Within DFT (r2SCAN), Ti₃NbN in Pm3̄m, no. 221 is found to have a formation energy of -0.8 eV per atom.
NaScAg₂Cl₆ in R3, no. 146 (at 3 GPa) was studied in DFT (r2SCAN) (remark: doubtful), where its mean electron effective mass equals 2.88 electron masses.
Within DFT (r2SCAN), AgPd₂Zn in P4/mmm, no. 123 (started as P4/mmm) is found to have a transverse speed of sound in a polycrystal of 2.079 km/s and an elastic Debye temperature of 282.5 K.
Within hybrid DFT (HSE06), Co₃Ge₂S₂ in R3̄m, no. 166 is found to have a calculated band gap of 0.0 eV.
Mg4SSe2Te in C2 was studied in SCAN (remark: doubtful: it includes the strain energy of another functional's geometry), where its energy relative to the P-4m2 order equals -1.131 meV/atom.
C₁₀H₈Br₂Cl₂N₂Pd in P1̄, no. 2 (at 1 GPa) was studied in HSE06+D3(BJ), where its lowest optical phonon at the zone centre (negative if imaginary) equals 46.45 cm⁻¹.
ordered Sr₀.₅Ca₀.₅CuO₂ in I4/mmm, no. 139 was studied in AM05, where its density of states within about 0.2 eV of the Fermi level equals 0.189 states/eV per atom.
SmNaO2 in R-3m (on the lattice of SmCuO2) was studied in DFT-PBEsol, where its density of states within about 0.2 eV of the Fermi level equals 1.333 states/eV per atom, its mean Fermi velocity equals 0.625 10⁵ m/s, its spin polarisation near the Fermi level equals 99.21 % and its largest spin moment on one atom equals 4.973 μB.
Within DFT-PBEsol, Re₅Ga in Cmmm, no. 65 is found to have a formation energy of 0.2 eV per atom.
Ru₃Cu₂Al₅ in P2/m, no. 10 was studied in PET-OMat-S (machine-learned potential), where its lowest optical phonon at the zone centre (negative if imaginary) equals 122.8 cm⁻¹.
Within rev-vdW-DF2, Sc₂Zn₂O₅ in P3̄m1, no. 164 is found to have an elastic constant C33 of 65.30 GPa, an elastic constant C44 of 4.76 GPa and a Poisson's ratio (Hill average) of 0.352.
NiWO₄ in P2/c, no. 13 (-2% biaxial strain in the (010) plane) was studied in DFT (r2SCAN), where its net magnetic moment equals 0.3 μB per atom.
Within SCAN, IrCoAl₂ in P4/mmm, no. 123 (+3% biaxial strain in the (001) plane, other dimensions held) is found to have a net magnetic moment of 0.1 μB per atom.
C₁₈H₁₂ClN₃O₃ in P1̄, no. 2 (at 2 GPa) was studied in HSE06+D3(BJ) (remark: doubtful: the cell isn't fully relaxed), where its calculated band gap equals 3.0 eV.
Ag₂CrS₂F in P3̄m1, no. 164 (spins tetrahedral) was studied in LDA+U, where its net magnetic moment equals 0.0 μB per atom.
WS₂ in R3̄m, no. 166 was studied in GFN1-xTB (tight binding), where its elastic constant C13 equals 19.33 GPa, its elastic constant C33 equals 95.02 GPa, its elastic constant C44 equals 14.89 GPa and its Poisson's ratio (Hill average) equals 0.240.